First-principles data

Formula	Symmetry	Case	Theory	Remark	Result
In5Fe2Zr	I4/mmm, #139	-	r²SCAN	-	density of states within about 0.2 eV of the Fermi level 0.503 states/eV per atom; spin polarisation near the Fermi level -52.51 %; largest spin moment on one atom 2.633 μB
Ir3MoTa4	I4/mmm, #139	-	HSE	-	density of states within about 0.2 eV of the Fermi level 0.661 states/eV per atom
Sm4SbSe3	I4/mmm, #139	-2% (001) biaxial strain	r²SCAN	doubtful: the run may have ended in a false, metastable or unconverged electronic or spin state	density of states within about 0.2 eV of the Fermi level 1.814 states/eV per atom; spin polarisation near the Fermi level 97.97 %; largest spin moment on one atom 5.678 μB; energy relative to the unstrained cell 24.38 meV/atom; mean in-plane stress, positive in tension -2.957 GPa
In2Cu4Au3	C2/m, #12	at the lattice parameters of Au3Ag4In2	HSE	-	density of states within about 0.2 eV of the Fermi level 0.276 states/eV per atom